Simulation summary

HCOO adsorbed on Mo(110) precovered with 2.9 (CH3)3CN per nm², 1.75 nm² cell by optB88-vdW//rev-vdW-DF2 (remark: the same calculation in rev-vdW-DF2 missed its lab check on clean surfaces; the clean surface's cell may differ in width) → change in adsorption energy from the clean surface (positive if weaker) 0.14 eV